Simulation summary

According to r2SCAN meta-GGA, LaCoGe [P4/nmm] has a magnetic moment per atom of 0.00 μ_B/atom.
At the r2SCAN meta-GGA level, a (110)-oriented cubic CuFe₄AlS₈ surface [F-43m] shows a work function φ of 5.80 eV.
According to DFT (PBEsol), a (001)-oriented tetragonal Sc₂Ti₂WIn surface [P4/mmm] has a surface energy σ of 1.34 J m-2.
According to HSE06 hybrid DFT, monoclinic GeBO₃ [P2₁/c] has a formation energy per atom of -1.94 eV/atom.